First-principles data

[PET-OMat-S (machine-learned potential)] iron monoxide in Fm-3m, no. 225, [110], [001] shear strain component = +3.38%: E_strain = 1.750 meV atom⁻¹, σ_shear = 1.601 GPa
[SevenNet-0 (machine-learned potential)] Ni5AuZn6 in Pmmm, no. 47, +1% equibiaxial strain in (100) (remark: doubtful: it relaxed to a cell whose proportions differ from the given one's by over 8%): E_strain = 0.120 meV atom⁻¹, average in-plane normal stress (+ tensile, − compressive) = 0.126 GPa
[PET-OMAD-S (machine-learned potential)] GeSi5C5Sn in R3, no. 146, -1% equibiaxial strain in (0001): E_strain = 3.337 meV atom⁻¹, average in-plane normal stress (+ tensile, − compressive) = -4.482 GPa
[CHGNet 0.3.0 (machine-learned potential)] B3Al2Sb5 in I-4m2, +1% biaxial strain in the (001) plane (remark: doubtful: it relaxed to a cell whose proportions differ from the given one's by over 8%): E_strain = 0.574 meV atom⁻¹, average in-plane normal stress (+ tensile, − compressive) = 0.365 GPa
[PET-OMat-S (machine-learned potential)] Zn3InAlO6 in R3m, no. 160, +0.5% equibiaxial strain in (0001): E_strain = 0.472 meV atom⁻¹, average in-plane normal stress (+ tensile, − compressive) = 1.219 GPa
[GGA-PBEsol] cadmium diiodide, sheet, biaxial strain ε_∥ = +0.8%: E_strain = 0.692 meV atom⁻¹, mean in-plane 2D stress (positive = tensile) = 0.283 N/m
[DFT-LDA] ZrMoS4 in P-6m2, -1.6% biaxial strain in the (0001) plane: E_strain = 7.770 meV atom⁻¹, average in-plane normal stress (+ tensile, − compressive) = -4.069 GPa
[PBE+D3(BJ)] diantimony trisulfide in R-3m, no. 166, -1% equibiaxial strain in (0001): E_strain = 1.655 meV atom⁻¹, average in-plane normal stress (+ tensile, − compressive) = -1.123 GPa
[SevenNet-l3i5 (machine-learned potential)] Ba2HfZrO6 in Fm-3m, no. 225, -2% equibiaxial strain in (001): E_strain = 13.47 meV atom⁻¹, average in-plane normal stress (+ tensile, − compressive) = -7.442 GPa
[MACE-MPA-0 (machine-learned potential)] GaAlP2 in Cm, no. 8, +2% equibiaxial strain in (010): E_strain = 8.832 meV atom⁻¹, average in-plane normal stress (+ tensile, − compressive) = 3.382 GPa
[PET-OMAD-S (machine-learned potential)] strontium magnesium tungstate in I4/m, no. 87, -1% equibiaxial strain in (001): E_strain = 1.892 meV atom⁻¹, average in-plane normal stress (+ tensile, − compressive) = -2.499 GPa
[DFT-LDA] ScGaO3 in P63/mmc, no. 194, +1.2% equibiaxial strain in (11-20): E_strain = 3.000 meV atom⁻¹, average in-plane normal stress (+ tensile, − compressive) = 3.711 GPa
[PET-OMat-S (machine-learned potential)] HfTaTe4, sheet, +1% biaxial strain in its plane: E_strain = 1.813 meV atom⁻¹, mean in-plane 2D stress (positive = tensile) = 0.674 N/m
[PBE+D3(BJ)-ATM] ZrPtS4 in P2/m, no. 10, +0.8% equibiaxial strain in (100): E_strain = 1.100 meV atom⁻¹, average in-plane normal stress (+ tensile, − compressive) = 1.089 GPa
[PBE+D3(BJ)] Bi4AsTe4I in C2/m, no. 12, +2% equibiaxial strain in (100): E_strain = 4.651 meV atom⁻¹, average in-plane normal stress (+ tensile, − compressive) = 1.114 GPa
[SevenNet-0+D3(BJ) (machine-learned potential)] In2AlN3 in P3m1, no. 156, +1% equibiaxial strain in (10-10): E_strain = 2.178 meV atom⁻¹, average in-plane normal stress (+ tensile, − compressive) = 2.491 GPa
[PET-OMat-S (machine-learned potential)] ditantalum pentoxide in Cmmm, no. 65, under uniaxial strain of +3% in the [100] direction, other dimensions fixed: E_strain = 13.31 meV atom⁻¹, uniaxial stress (tension positive) = 9.732 GPa
[GGA-PBE] Mg2CdPb in Pmm2, no. 25, -1% equibiaxial strain in (100) (remark: doubtful): E_strain = 0.890 meV atom⁻¹
[EAM (force field)] Mo6Cu7 in R-3m, +3% biaxial strain in the (0001) plane: E_strain = 25.99 meV atom⁻¹, average in-plane normal stress (+ tensile, − compressive) = 9.709 GPa
[GGA-PBEsol] ZnC2Se2 in Pc, no. 7, +2.4% equibiaxial strain in (010): E_strain = 4.909 meV atom⁻¹, average in-plane normal stress (+ tensile, − compressive) = 2.514 GPa
[GFN1-xTB (tight binding)] bct elemental tin in I4/mmm, no. 139, uniaxial strain ε = -1.2% along [100]: E_strain = -1.397 meV atom⁻¹, uniaxial stress (tension positive) = 1.315 GPa
[DFT-LDA] Cd4Se3S in Pm-3m, no. 221, -1% equibiaxial strain in (001): E_strain = 2.096 meV atom⁻¹, average in-plane normal stress (+ tensile, − compressive) = -1.653 GPa
[GGA-PBEsol] 2H delafossite copper(I) gallium oxide, ε_biax = +3% in the (0001) plane, all other strains zero: E_strain = 18.76 meV atom⁻¹, average in-plane normal stress (+ tensile, − compressive) = 8.608 GPa
[MACE-MPA-0+D3(BJ) (machine-learned potential)] cubic potassium hexabromostannate(IV) in Fm-3m, no. 225, +0.75% equibiaxial strain in (001): E_strain = 0.160 meV atom⁻¹, average in-plane normal stress (+ tensile, − compressive) = 0.106 GPa
[MACE-MPA-0 (machine-learned potential)] PdNiGe in P3m1, +1.6% biaxial strain in the (0001) plane, other dimensions held: E_strain = 7.735 meV atom⁻¹, average in-plane normal stress (+ tensile, − compressive) = 5.157 GPa
[SevenNet-0 (machine-learned potential)] GdZnTl in P63/mmc, no. 194, ε_biax = +1.6% in the (0001) plane, all other strains zero: E_strain = 5.031 meV atom⁻¹, average in-plane normal stress (+ tensile, − compressive) = 2.006 GPa
[MACE-MPA-0+D3(BJ) (machine-learned potential)] InGaS2 in R3m, no. 160, +2% equibiaxial strain in (0001): E_strain = 6.103 meV atom⁻¹, average in-plane normal stress (+ tensile, − compressive) = 1.920 GPa
[EAM (force field)] aluminium, uniaxial strain ε = -2% along [111]: E_strain = 2.170 meV atom⁻¹, uniaxial stress (tension positive) = -2.293 GPa
[r²SCAN] SnGeSi4 in Cm, no. 8, uniaxial strain ε = +1.6% along [100]: E_strain = 3.054 meV atom⁻¹, uniaxial stress (tension positive) = 2.535 GPa
[PET-OMat-S (machine-learned potential)] Ge2Si5C in Pmm2, no. 25, [010], [001] shear strain component = +5.4%: E_strain = 12.66 meV atom⁻¹, σ_shear = 4.081 GPa
[SevenNet-l3i5 (machine-learned potential)] HfZrNbN3 in I4mm, +0.8% biaxial strain in the (001) plane: E_strain = 2.370 meV atom⁻¹, average in-plane normal stress (+ tensile, − compressive) = 3.998 GPa
[PET-OMat-S (machine-learned potential)] Ge2WCrTe6, sheet, +4.8% biaxial strain in its plane: E_strain = 34.85 meV atom⁻¹, mean in-plane 2D stress (positive = tensile) = 2.512 N/m